Within scalar-relativistic r²SCAN, a free pair of neutral nitrogen and magnesium atoms (lowest-energy state found, with respect to the isolated atoms) (remark: not checked against measurements) is found to have a potential energy of interaction with the atoms 0.07 Å apart of 10905.7 eV, a potential energy of interaction with the atoms 0.1 Å apart of 6478.7 eV, a potential energy of interaction with the atoms 0.125 Å apart of 4547.4 eV, a potential energy of interaction with the atoms 0.15 Å apart of 3353.8 eV, a potential energy of interaction with the atoms 0.2 Å apart of 2033.4 eV and a potential energy of interaction with the atoms 0.25 Å apart of 1340.2 eV.
a free pair of neutral sodium and silver atoms (lowest-energy state found, with respect to the isolated atoms) was studied in scalar-relativistic Hartree-Fock (remark: not checked against measurements), where its potential energy of interaction with the atoms 1.8 Å apart equals 3.237 eV, its potential energy of interaction with the atoms 2 Å apart equals 1.345 eV and its potential energy of interaction with the atoms 2.2 Å apart equals 0.403 eV.
a free pair of neutral potassium and thallium atoms (lowest-energy state found, with respect to the isolated atoms) was studied in scalar-relativistic ωB97M-V (remark: not checked against measurements), where its potential energy of interaction with the atoms 0.3 Å apart equals 8847.8 eV, its potential energy of interaction with the atoms 0.35 Å apart equals 5963.7 eV, its potential energy of interaction with the atoms 0.4 Å apart equals 4130.3 eV, its potential energy of interaction with the atoms 0.45 Å apart equals 2933.3 eV, its potential energy of interaction with the atoms 0.5 Å apart equals 2140.4 eV and its potential energy of interaction with the atoms 0.6 Å apart equals 1219.9 eV.
an isolated pair of neutral Te and Re atoms (lowest electronic state found, relative to the separate atoms) was studied in scalar-relativistic LDA (remark: not checked against measurements), where its potential energy of interaction with the atoms 0.9 Å apart equals 475.5 eV and its potential energy of interaction with the atoms 1 Å apart equals 301.6 eV.
Within scalar-relativistic LDA, an isolated pair of neutral Ga and Tl atoms (lowest electronic state found, relative to the separate atoms) (remark: not checked against measurements; lacks spin-orbit coupling, which matters here) is found to have a potential energy of interaction with the atoms 1.1 Å apart of 130.4 eV, a potential energy of interaction with the atoms 1.2 Å apart of 81.84 eV, a potential energy of interaction with the atoms 1.3 Å apart of 51.66 eV, a potential energy of interaction with the atoms 1.4 Å apart of 32.61 eV, a potential energy of interaction with the atoms 1.5 Å apart of 20.43 eV and a potential energy of interaction with the atoms 1.6 Å apart of 12.54 eV.
a free pair of neutral magnesium and ruthenium atoms (lowest-energy state found, with respect to the isolated atoms) was studied in scalar-relativistic PBE0 (remark: not checked against measurements), where its potential energy of interaction with the atoms 0.2 Å apart equals 9735.4 eV, its potential energy of interaction with the atoms 0.25 Å apart equals 5974.8 eV, its potential energy of interaction with the atoms 0.3 Å apart equals 3898.1 eV, its potential energy of interaction with the atoms 0.35 Å apart equals 2688.8 eV, its potential energy of interaction with the atoms 0.4 Å apart equals 1934.3 eV and its potential energy of interaction with the atoms 0.45 Å apart equals 1408.0 eV.
an isolated pair of neutral Ti and Mn atoms (lowest electronic state found, relative to the separate atoms) was studied in scalar-relativistic Hartree-Fock (remark: not checked against measurements), where its potential energy of interaction with the atoms 0.2 Å apart equals 10305.0 eV, its potential energy of interaction with the atoms 0.25 Å apart equals 6368.3 eV, its potential energy of interaction with the atoms 0.3 Å apart equals 4081.8 eV, its potential energy of interaction with the atoms 0.35 Å apart equals 2732.1 eV, its potential energy of interaction with the atoms 0.4 Å apart equals 1911.1 eV and its potential energy of interaction with the atoms 0.45 Å apart equals 1391.7 eV.
Within scalar-relativistic CCSD(T), a free pair of neutral aluminum and hafnium atoms (lowest-energy state found, with respect to the isolated atoms) (remark: not checked against measurements) is found to have a potential energy of interaction with the atoms 0.25 Å apart of 8874.8 eV, a potential energy of interaction with the atoms 0.3 Å apart of 5618.4 eV, a potential energy of interaction with the atoms 0.35 Å apart of 3735.7 eV, a potential energy of interaction with the atoms 0.4 Å apart of 2591.8 eV, a potential energy of interaction with the atoms 0.45 Å apart of 1851.2 eV and a potential energy of interaction with the atoms 0.6 Å apart of 731.8 eV.